DFT results

r²SCAN+D3(BJ) gives Rb2In2SiGe3O12 in P1 (remark: doubtful) a hole eff. mass (directional harmonic avg.) of 4.125 m₀.

DFT (PBEsol) gives InGa3P2Sb2 in R3m, no. 160 (shear strain of +3% between the [11-20] and [1-100] directions) a min. optical phonon freq. at Γ (imag. as negative) of 27.61 cm-1.